Computed values

GGA-PBE predicts that ordered AgTa0.5Nb0.5O3 (R3) (under biaxial strain of -1% in the (11-20) plane) has an energy relative to the unstrained structure of 1.691 meV atom⁻¹ and an average in-plane stress (σ_xx + σ_yy)/2 (tensile > 0) of -2.020 GPa.

PET-MAD-S 1.6 (machine-learned potential) gives ordered ZnGe0.5Si0.5N2 (P2_1) (under biaxial strain of -0.5% in the (001) plane) an energy relative to the unstrained structure of 0.644 meV atom⁻¹ and an average in-plane stress (σ_xx + σ_yy)/2 (tensile > 0) of -1.912 GPa.

LDA predicts that Pt7NiGe2Si6 (Pm) (+1.6% strain along [100], no Poisson relaxation) (remark: doubtful) has an energy relative to the unstrained structure of 3.442 meV atom⁻¹.

MACE-MPA-0 (machine-learned potential) predicts that SnGe3 (P63mc) (-0.5% biaxial strain in the (0001) plane) has an energy relative to the unstrained structure of 0.494 meV atom⁻¹ and an average in-plane stress (σ_xx + σ_yy)/2 (tensile > 0) of -0.609 GPa.

LDA gives MoSTe (Cm) (+4.5% uniaxial strain along [001], other dimensions held) an energy relative to the unstrained structure of 19.63 meV atom⁻¹ and a uniaxial stress (tension positive) of 6.245 GPa.

GGA-PBEsol predicts that AlAsO4 (I-4) (under biaxial strain of +1.6% in the (001) plane) has an energy relative to the unstrained structure of 0.511 meV atom⁻¹ and an average in-plane stress (σ_xx + σ_yy)/2 (tensile > 0) of 0.521 GPa.

RPBE+D3 gives B1 RbF (under biaxial strain of -2% in the (110) plane) an energy relative to the unstrained structure of 3.099 meV atom⁻¹ and an average in-plane stress (σ_xx + σ_yy)/2 (tensile > 0) of -0.823 GPa.

BLYP predicts that Ga4NPAs2 (I-4) ((001)-plane biaxial strain: +2%, cell clamped out of plane) has an energy relative to the unstrained structure of 7.494 meV atom⁻¹ and an average in-plane stress (σ_xx + σ_yy)/2 (tensile > 0) of 2.767 GPa.

PBE+D3(BJ) gives ordered Cd0.5Hg0.5BrI (P-4m2) (under biaxial strain of +3% in the (001) plane) an energy relative to the unstrained structure of 3.280 meV atom⁻¹ and an average in-plane stress (σ_xx + σ_yy)/2 (tensile > 0) of 0.477 GPa.

SevenNet-l3i5+D3(BJ) (machine-learned potential) gives scandium indium gallium oxide (ScIn2GaO6) (R3) (+2% strain along [1-100], no Poisson relaxation) an energy relative to the unstrained structure of 4.132 meV atom⁻¹ and a uniaxial stress (tension positive) of 5.488 GPa.

SevenNet-0 (machine-learned potential) predicts that tantalum vanadium silicide (Ta2V3Si) (P6_3/mmc) (under biaxial strain of +1.5% in the (0001) plane) has an energy relative to the unstrained structure of 5.124 meV atom⁻¹ and an average in-plane stress (σ_xx + σ_yy)/2 (tensile > 0) of 3.672 GPa.

SevenNet-l3i5 (machine-learned potential) predicts that praseodymium titanium aluminum oxide (Pr2TiAlO6) (R-3) ([0001] axis strained uniaxially by -0.5%) has an energy relative to the unstrained structure of 0.180 meV atom⁻¹ and a uniaxial stress (tension positive) of -1.001 GPa.

PBEsol+D3(BJ) gives kyawthuite (BiSbO4) (+2.4% shear deformation between [010] and [001]) an energy relative to the unstrained structure of 2.214 meV atom⁻¹ and a shearing stress (τ) of 2.312 GPa.

SevenNet-0 (machine-learned potential) predicts that ordered W0.5Mo0.5 (Cmme) (under biaxial strain of +0.75% in the (001) plane) has an energy relative to the unstrained structure of 0.883 meV atom⁻¹ and an average in-plane stress (σ_xx + σ_yy)/2 (tensile > 0) of 1.096 GPa.

GGA-PBE predicts that ordered W0.5Mo0.5O3 (P4mm) (under biaxial strain of -1.2% in the (001) plane) (remark: doubtful) has an energy relative to the unstrained structure of 4.849 meV atom⁻¹.

Tersoff (force field) gives 24R-SiC ([1-100] axis strained uniaxially by +1.2%) an energy relative to the unstrained structure of 2.074 meV atom⁻¹ and a uniaxial stress (tension positive) of 5.337 GPa.

rVV10 gives ordered W0.5Mo0.5Te2 (P-6m2) ([1-100] axis strained uniaxially by +0.8%) an energy relative to the unstrained structure of 0.542 meV atom⁻¹ and a uniaxial stress (tension positive) of 0.831 GPa.

rigid-ion Morse (force field) predicts that ordered Ge0.5Si0.5O2 (P2_1/c) ([010] axis strained uniaxially by -0.5%) has an energy relative to the unstrained structure of 0.257 meV atom⁻¹ and a uniaxial stress (tension positive) of -1.823 GPa.

GGA-PBE gives Sr6SiGeO2 (Pmma) (+2.4% biaxial strain in the (001) plane) an energy relative to the unstrained structure of 8.174 meV atom⁻¹ and an average in-plane stress (σ_xx + σ_yy)/2 (tensile > 0) of 2.024 GPa.

PET-MAD-S 1.6+D3(BJ) (machine-learned potential) gives Li2SiO3 (Cmc2_1) (under biaxial strain of -2.4% in the (001) plane) an energy relative to the unstrained structure of 6.664 meV atom⁻¹ and an average in-plane stress (σ_xx + σ_yy)/2 (tensile > 0) of -4.839 GPa.

MACE-MPA-0 (machine-learned potential) gives W2MoSi6 (C2/m) (+1% biaxial strain in the (010) plane, other dimensions held) an energy relative to the unstrained structure of 5.776 meV atom⁻¹ and an average in-plane stress (σ_xx + σ_yy)/2 (tensile > 0) of 6.676 GPa.

PET-OMat-S (machine-learned potential) predicts that cadmium zinc sulfide (CdZn5S6) (Cm) (under biaxial strain of +2.4% in the (100) plane) has an energy relative to the unstrained structure of 8.542 meV atom⁻¹ and an average in-plane stress (σ_xx + σ_yy)/2 (tensile > 0) of 2.649 GPa.

PET-OMat-S (machine-learned potential) gives potassium bismuth hafnium oxide (KBiHf2O6) (Pmm2) (+3% strain along [100], no Poisson relaxation) an energy relative to the unstrained structure of 9.181 meV atom⁻¹ and a uniaxial stress (tension positive) of 6.510 GPa.

PET-OMat-S (machine-learned potential) predicts that FeCo2NiB2 (Cm) (+2% biaxial strain in the (010) plane, other dimensions held) has an energy relative to the unstrained structure of 12.12 meV atom⁻¹ and an average in-plane stress (σ_xx + σ_yy)/2 (tensile > 0) of 10.49 GPa.

PET-MAD-S 1.6 (machine-learned potential) predicts that face-centered tetragonal In (under biaxial strain of +2.4% in the (001) plane) has an energy relative to the unstrained structure of 2.438 meV atom⁻¹ and an average in-plane stress (σ_xx + σ_yy)/2 (tensile > 0) of 0.584 GPa.

GGA-PBEsol gives bixbyite In2O3 (Ia-3) (-2% biaxial strain in the (001) plane) an energy relative to the unstrained structure of 8.460 meV atom⁻¹ and an average in-plane stress (σ_xx + σ_yy)/2 (tensile > 0) of -5.002 GPa.

Stillinger-Weber (force field) gives a sheet of ordered WSe1.5S0.5 (isotropic in-plane strain of +2%) an energy relative to the unstrained structure of 11.22 meV atom⁻¹ and an average in-plane stress (tensile positive) of 2.828 N/m.

GGA-PBE predicts that Cu (under biaxial strain of -1.5% in the (110) plane) (remark: doubtful) has an energy relative to the unstrained structure of 3.699 meV atom⁻¹.

PET-MAD-S 1.6 (machine-learned potential) predicts that HfMo5CN5 (P3m1) (under biaxial strain of -2.25% in the (0001) plane) has an energy relative to the unstrained structure of 15.77 meV atom⁻¹ and an average in-plane stress (σ_xx + σ_yy)/2 (tensile > 0) of -11.21 GPa.

PET-OMat-S (machine-learned potential) predicts that LuMo6S8 (R-3) (+2.4% biaxial strain in the (0001) plane) has an energy relative to the unstrained structure of 7.966 meV atom⁻¹ and an average in-plane stress (σ_xx + σ_yy)/2 (tensile > 0) of 2.830 GPa.

GGA-PBEsol predicts that Cs2CdPbBr6 (P4/mmm) (-1.5% biaxial strain in the (100) plane) has an energy relative to the unstrained structure of 3.350 meV atom⁻¹ and an average in-plane stress (σ_xx + σ_yy)/2 (tensile > 0) of -0.968 GPa.

CHGNet 0.3.0 (machine-learned potential) gives hafnium tantalum silicide (HfTaSi) (Amm2) ([010] axis strained uniaxially by -3%) an energy relative to the unstrained structure of 3.359 meV atom⁻¹ and a uniaxial stress (tension positive) of -2.121 GPa.